First-principles data

r2SCAN+rVV10 predicts that a (110)-oriented surface of ThNiPb in F4̄3m (11.6 Å film) has a work function of 3.6 eV.
vdW-DF2 gives a (010)-oriented surface of Y₆ZnSe₅ in C2/m (18.2 Å film) a work function of 3.3 eV.
r2SCAN gives a (0001)-oriented surface of Sc₄Pd₂Al in R3̄m (22.0 Å film) a work function of 2.7 eV.
EV93 gives a (112̄0)-oriented surface of BaSrCuGe in R3m (4.3 Å film) a work function of 2.2 eV.
rev-vdW-DF2 gives a (110)-oriented surface of MgRuIn₂ in Cmcm (9.7 Å film) a work function of 3.9 eV.
r2SCAN gives a (110)-oriented surface of V₃Cr₅ in P4/mmm (8.1 Å film) a work function of 4.8 eV.
HSE06 predicts that the (110) surface of RuIr8 in I4/mmm (11.5 Å film) has a work function of 5.7 eV.
SCAN+rVV10 gives a film, in (010) orientation, of TaW₃ (about 9 Å thick ({110} on the underlying cubic axes), with Mo for the outermost Ta) a work function of 4.9 eV.
r2SCAN gives a film, in (100) orientation, of CoPt₂Ni₄ (about 8 Å thick (on the ordered crystal's own axes), with Fe for the outermost Pt) a work function of 4.4 eV.
HSE06 predicts that a (100)-oriented surface of La₂ScGe₂ in P4/mbm (14.9 Å film) (remark: doubtful: the smearing may have much effect on the result) has a work function of 2.4 eV.
r2SCAN gives a (110)-oriented surface of VNi in P4/mmm (7.0 Å film) a work function of 4.4 eV.
r2SCAN predicts that a (101)-oriented surface of MnCo₅ in P4/mmm (11.9 Å film) (remark: doubtful) has a work function of 4.5 eV.
PBEsol predicts that a film, in (001) orientation, of ScZr₂Fe (about 8 Å thick (on the ordered crystal's own axes), with Ru for the outermost Fe) has a work function of 3.7 eV.
HSE06 gives a (100)-oriented surface of SrAgCu in I4̄m2 (6.4 Å film) a work function of 3.3 eV.
SOGGA gives a (001)-oriented surface of ScPdGa in Pnma (11.2 Å film) a work function of 4.4 eV.
HSE06 predicts that a (101̄0)-oriented surface of V₂Mo₃Cr₄ in P3̄m1 (3.6 Å film) has a work function of 3.9 eV.